Formula & Symmetry & System & Functional & Remark & Result \\
\hline
CePdSb$_{2}$ & P4/nmm, tetragonal & - & r2SCAN meta-GGA & - & near-Fermi-level density of states (DOS, window half-width ≈ 0.4 eV) 1.595 states/eV per atom \\
Ba$_{3}$MgY$_{3}$Se$_{8}$ & R$\bar{3}$m, rhombohedral & neutral Y monovacancy, 30-atom cell & HSE06 hybrid DFT & - & near-Fermi-level density of states (DOS, window half-width ≈ 0.4 eV) 0.225 states/eV per atom \\
MgScAu$_{2}$Si$_{2}$ & Amm2, orthorhombic & Ge on the Si site, 1 in 8 & HSE06 hybrid DFT & - & near-Fermi-level density of states (DOS, window half-width ≈ 0.4 eV) 0.252 states/eV per atom \\
TaWMo2N4 & C2 & neutral N interstitial, 24-atom cell & HSE06 hybrid DFT & - & near-Fermi-level density of states (DOS, window half-width ≈ 0.4 eV) 0.297 states/eV per atom \\
Zr$_{6}$CoIn$_{2}$ & P$\bar{6}$2m, hexagonal & - & r²SCAN+SOC & - & near-Fermi-level density of states (DOS, window half-width ≈ 0.4 eV) 1.070 states/eV per atom \\
HfTa$_{2}$SnSe$_{8}$ & P2/m, monoclinic & - & HSE06+D3(BJ) & - & near-Fermi-level density of states (DOS, window half-width ≈ 0.4 eV) 0.169 states/eV per atom \\
A15 Ta3Au & Pm-3n & - & HSE06 hybrid DFT & - & near-Fermi-level density of states (DOS, window half-width ≈ 0.4 eV) 0.905 states/eV per atom \\
VPt2Pd6 & Fmmm & Cu substituting for Pt, 1 in 6 & DFT (PBEsol) & - & near-Fermi-level density of states (DOS, window half-width ≈ 0.4 eV) 0.969 states/eV per atom \\
MgFe6P4 & P-6m2 & Zn substituting for Fe (11-fold site), 8.33% Zn & HISS & doubtful: the cell isn't fully relaxed & near-Fermi-level density of states (DOS, window half-width ≈ 0.4 eV) 0.230 states/eV per atom; spin polarization near E$_{F}$ 8.94 %; net spin magnetisation per cell 35.8 μB; maximum site-projected spin moment 3.400 μB \\
La2Ni2Ga & P4/mbm & - & r2SCAN meta-GGA & - & near-Fermi-level density of states (DOS, window half-width ≈ 0.4 eV) 0.684 states/eV per atom \\
CrIr$_{2}$Rh & I4/mmm, tetragonal & - & HSE06 hybrid DFT & - & near-Fermi-level density of states (DOS, window half-width ≈ 0.4 eV) 0.762 states/eV per atom; spin polarization near E$_{F}$ 9.61 %; maximum site-projected spin moment 3.143 μB \\
HfAg$_{3}$S$_{4}$ & P$\bar{4}$3m, cubic & Sc on the Hf site, 1 in 4 & r2SCAN meta-GGA & - & near-Fermi-level density of states (DOS, window half-width ≈ 0.4 eV) 0.734 states/eV per atom \\